DFT results

normal Si-O bond near the interface of a-Y2O3 on a-SiO2, 0.7 Å into the amorphous SiO2 from interface 1, total charge 0, reaction: among the atoms of Si-O + a free H atom, a step that breaks Y-O, Y-O and Si-O and forms Y-O, Y-O, Y-O and O-H
functional: HSE
remark: one path at one site in one model; a more direct path may be much lower; an end point may not be fully relaxed; may include a change elsewhere in the stack; not checked against measurements
energy of the transition state relative to the neutral site alone and a free H atom: 1.34 eV